Simulation summary

Calculations on a neutral antimony vacancy defect in Pd6 Sb4 Sr1 in P-6m2 (μ_Sb at the Sb-rich limit) with r²SCAN yield a formation enthalpy of 1.53 eV.

With r2SCAN+U, we obtain for a neutral manganese vacancy defect in Ba1 Mn2 O7 Si2 in C2/c (μ_Mn at the Mn-rich limit) a formation enthalpy of 3.80 eV.

With r2SCAN+rVV10, we obtain for a neutral silver vacancy defect in Ag1 Sb1 Se1 in Pnma (μ_Ag at the Ag-rich limit) a formation enthalpy of 0.00 eV.

With r²SCAN, we obtain for a neutral O vacancy in delafossite CuInO2 in R-3m (O-rich) a formation enthalpy of 4.16 eV.

Calculations on a neutral cadmium vacancy defect in Cd2 S1 Te2 Zn1 in Cmc21 (μ_Cd at the Cd-rich limit) with r2SCAN+rVV10 yield a formation enthalpy of 2.92 eV.

With r²SCAN, we obtain for a neutral oxygen vacancy defect in O5 Ru2 in C2/c (μ_O at the O-rich limit) a formation enthalpy of 2.44 eV.

With r²SCAN, we obtain for a neutral manganese vacancy defect in Ga1 Mn1 Pt5 in P4/mmm (μ_Mn at the Mn-rich limit) a formation enthalpy of 3.22 eV.

With r2SCAN+rVV10, we obtain for a neutral sulfur vacancy defect in Ag2 Ga2 S1 Te3 in C2 (μ_S at the S-rich limit) a formation enthalpy of 2.37 eV.

With HSE06, we obtain for a neutral oxygen vacancy defect in perovskite YVO3 in Pnma (μ_O at the O-rich limit) a formation enthalpy of 6.02 eV.

Calculations on a neutral manganese vacancy defect in rhodonite (MnSiO3) in P-1 (μ_Mn at the Mn-rich limit) with r2SCAN+U yield a formation enthalpy of 4.33 eV.

Calculations on a neutral oxygen vacancy defect in O11 Ru4 Sr4 in Pm (μ_O at the O-rich limit) with r²SCAN yield a formation enthalpy of 1.80 eV.

Calculations on a neutral Se vacancy in Sr2Cu2CoO2Se2 in I4/mmm (Se-rich) with r2SCAN+rVV10 yield a formation enthalpy of 2.88 eV.

Calculations on a neutral Ca vacancy in Ca2Pd6Sb in R-3m (Ca-rich) with r²SCAN yield a formation enthalpy of 3.69 eV.

With r²SCAN, we obtain for a neutral cadmium vacancy defect in Cd1 Mg2 S5 Zn2 in Cmc21 (μ_Cd at the Cd-rich limit) a formation enthalpy of 4.58 eV.

Calculations on a neutral sulfur vacancy defect in As1 S1 Y1 in Pnma (μ_S at the S-rich limit) with r²SCAN yield a formation enthalpy of 4.23 eV.

Calculations on a neutral O vacancy in Ba2ThHf6O16 in R-3 (O-rich) with r²SCAN yield a formation enthalpy of 6.50 eV.

With r2SCAN+rVV10, we obtain for a neutral tin vacancy defect in Ag4 Sn1 Te5 in I4/m (μ_Sn at the Sn-rich limit) a formation enthalpy of 1.08 eV.

With r²SCAN, we obtain for a neutral oxygen vacancy defect in Ba2 O5 Sc2 in Ima2 (μ_O at the O-rich limit) a formation enthalpy of 6.10 eV.

Calculations on a neutral cobalt vacancy defect in Co1 Fe8 in I4/mmm (μ_Co at the Co-rich limit) with r²SCAN yield a formation enthalpy of 2.40 eV.

Calculations on a neutral Ga vacancy in Ca2AgGa7 in P-4m2 (Ga-rich) with r²SCAN yield a formation enthalpy of 0.63 eV.

With r²SCAN, we obtain for a neutral osmium vacancy defect in Os1 Pa1 in Cmcm (μ_Os at the Os-rich limit) a formation enthalpy of 1.78 eV.

Calculations on a neutral indium vacancy defect in In6 S7 in P21/m (μ_In at the In-rich limit) with r²SCAN yield a formation enthalpy of 0.42 eV.

Calculations on a neutral niobium vacancy defect in Nb2 Pt3 in Immm (μ_Nb at the Nb-rich limit) with r²SCAN yield a formation enthalpy of 2.78 eV.

With r2SCAN+rVV10, we obtain for a neutral silver vacancy defect in Ag2 Al1 Ga1 Te4 in I-4 (μ_Ag at the Ag-rich limit) a formation enthalpy of 0.45 eV.

With r²SCAN, we obtain for a neutral oxygen vacancy defect in Co1 O4 Rh2 in Fd-3m (μ_O at the O-rich limit) a formation enthalpy of 3.36 eV.

With r²SCAN, we obtain for a neutral oxygen vacancy defect in Nb8 O14 Sr1 in Pbam (μ_O at the O-rich limit) a formation enthalpy of 5.12 eV.

Calculations on a neutral oxygen vacancy defect in Cu3 Nb2 O8 in P-1 (μ_O at the O-rich limit) with r2SCAN+rVV10 yield a formation enthalpy of 3.03 eV.

Calculations on a neutral magnesium vacancy defect in Ge1 Mg1 Rb2 Te4 in I-42m (μ_Mg at the Mg-rich limit) with r²SCAN yield a formation enthalpy of 3.52 eV.

With r²SCAN, we obtain for a neutral silicon vacancy defect in B1 P1 Si2 in I-42d (μ_Si at the Si-rich limit) a formation enthalpy of 3.83 eV.

Calculations on a neutral silver vacancy defect in kesterite Ag2ZnSiSe4 (μ_Ag at the Ag-rich limit) with r²SCAN yield a formation enthalpy of 0.73 eV.

With r²SCAN, we obtain for a neutral oxygen vacancy defect in Ba5 Nb4 O15 in P-3m1 (μ_O at the O-rich limit) a formation enthalpy of 5.71 eV.

Calculations on a neutral I vacancy in RbHgI3 in P21/c (I-rich) with r2SCAN+rVV10 yield a formation enthalpy of 1.81 eV.